1. amorphous In-Ga-Zn-O (In:Ga:Zn = 2:2:1), O atom (bonded to 1 In, 2 Ga and 1 Zn; 3.21 Å from the defect) at interstitial H (charge -1; as a hydroxyl; nearest metals Ga at 2.4 Å, In at 2.6 Å, In at 2.7 Å, In at 3.2 Å and In at 3.2 Å): LAK on r2SCAN geometries (remark: such values missed their lab check; a learned potential made the glass; metals trap two of the electrons, and in HSE06 such forms are almost never as stable as charge +1; includes a lasting rearrangement of the glass) NQCC C_Q for ¹⁷O -2.86 MHz